Computed values

According to r2SCAN on r2SCAN+rVV10 geometries, an O atom (bonded to C, and to Si and Ti of the surface) of intact adsorbed CF3COOH on bare C54-TiSi2(001) (coverage 0.64 per nm²) (remark: the thin slab distorts; the surface is metastable, as it has a lower form) has a net Bader charge of the oxygen atom in the ground state of -1.35 e, a Bader charge of O with the core hole (hole charge included) of -0.83 e and an increase in the adsorbate's Bader electron population with the core hole (an overestimate of the charge transfer) of 0.42. According to r2SCAN on r2SCAN+rVV10 geometries, an O atom (in Cl2HMoOS; bonded to Mo) of the adsorbed product of the step O-MoOCl3* + H2S → O-MoOCl2(SH)* + HCl (earlier: MoOCl4 binds at O-H and loses Cl as HCl) on low-cristobalite SiO2 (101) facet terminated by single silanols at 4.9/nm² (at a coverage of 0.61/nm²) (remark: the product may have lower forms) has a net Bader charge of the oxygen atom in the ground state of -0.68 e, a Bader charge of O with the core hole (hole charge included) of -0.46 e and an increase in the adsorbate's Bader electron population with the core hole (an overestimate of the charge transfer) of 0.23. According to r2SCAN on r2SCAN+rVV10 geometries, an O atom (bonded to Mo, and to Zr of the surface) of intact adsorbed MoO2Cl2 on surface-hydroxylated m-ZrO2(-111) (4.5 OH_br/nm²) (at a coverage of 0.75/nm²) (remark: a bond of the surface opens) has a net Bader charge of the oxygen atom in the ground state of -0.96 e, a Bader charge of O with the core hole (hole charge included) of -0.65 e and an increase in the adsorbate's Bader electron population with the core hole (an overestimate of the charge transfer) of 0.32. At the DFT (r2SCAN) level, O_C at the (111) extrinsic stacking fault in cubic SiC (space group F-43m, cubic) (q = 0) shows a Bader charge of O at the site nearest the fault plane of -1.70 e, a d_NN(O), site closest to fault plane of 1.674 angstrom, a Bader charge on O in the bulk-like region far from the fault of -1.72 e, a shortest bond length of O in the bulk-like region away from the fault of 1.879 angstrom and a V_rel (far from the fault) of 0.4 Å³.